We ran harmonic transition-state theory on optB88-vdW//rev-vdW-DF2 on CH₃CH* + O* → CH₂CH* + OH* on Ir(100) (remark: the same calculation in rev-vdW-DF2 missed its lab check on barriers) and found that its log10 of the site-normalized forward rate constant in s⁻¹ at unit coverages, 200 °C is 4.3, its log10 of the site-normalized forward rate constant in s⁻¹ at unit coverages, 300 °C is 5.7, its log10 of the site-normalized forward rate constant in s⁻¹ at unit coverages, 400 °C is 6.7 and its log10 of the backward rate constant in site⁻¹ s⁻¹ at 300 °C and unit coverages is 2.4.
When the reaction Rh(CH2CHCHCH2)(Cp)* + O* → Rh(Cp)* + CH2CHCH(CH2)O* on Rh(100) is calculated with harmonic transition-state theory on RPBE//rev-vdW-DF2 (remark: an adsorbate's ring lies on the surface, and has nearly left its metal; the saddle is only one stage's, and another may be higher; a lower path, on which other bonds change too, may exist; DFT didn't follow the whole path), the log10 of the site-normalized forward rate constant in s⁻¹ at unit coverages, 200 °C is -12.9, the log10 of the site-normalized forward rate constant in s⁻¹ at unit coverages, 300 °C is -8.7 and the log10 of the site-normalized forward rate constant in s⁻¹ at unit coverages, 400 °C is -5.7.